Computed values

With r2SCAN+rVV10 with HSE06 band edges, we obtain for a film of orthorhombic Mo₂C(010) on trigonal SrSb₂O₆(11-20), fit 2 (remark: this method failed a lab check: a barrier's change between two metals on one substrate) an electron injection barrier of 0.532 eV and a hole injection barrier of 4.32 eV. With r2SCAN+rVV10 with HSE06 band edges, we obtain for a film of tetragonal MnIr(110) on trigonal Nd₂O₂S(0001) (remark: this method failed a lab check: a barrier's change between two metals on one substrate; 4f levels left out) an electron injection barrier of 1.51 eV and a hole injection barrier of 2.39 eV. Calculations on Fm-3m TiC(100) on P-3m1 CaMg2As2(0001) with r2SCAN+rVV10 with HSE06 band edges (remark: this method failed a lab check: a barrier's change between two metals on one substrate) yield an electron injection barrier of 0.371 eV and a hole injection barrier of 1.47 eV. Calculations on a film of tetragonal TiAl(101) on α-SrTa₂O₆(100) with r2SCAN+rVV10 with HSE06 band edges (remark: this method failed a lab check: a barrier's change between two metals on one substrate) yield an electron injection barrier of 0.189 eV and a hole injection barrier of 4.61 eV.